We ran r2SCAN on r2SCAN+rVV10 geometries on a vacuum-separated ZrO₂ (100) slab containing 6 cation planes and constructed from the antipolar orthorhombic structure (space group Pbca) (indexed on a 10.1 × 5.3 × 5.1 Å cell, with 1 × (O replaced by NH) on each face per 27 Å² cell) (remark: not checked against measurements; sensitive to the arrangement of H) and found that its magnitude of the difference between its faces' vacuum levels is 0.00 eV.
When an unsupported 6-cation-layer (010) slab cleaved from ferroelectric o-HfO₂ (Pca21) (polar axis c, with 1 NH3 taken up on each face per 26 Å² cell) is calculated with LDA on r2SCAN+rVV10 geometries (remark: not checked against measurements; sensitive to the arrangement of H), the magnitude of the difference between its faces' vacuum levels is 0.01 eV.